Computed values

4H-silicon carbide, lithium diffusing interstitially, q = +1 | RPA+ on r2SCAN's orbitals (remark: this method missed its lab check) | barrier height for (0 0 1) in-plane migration 2.01 eV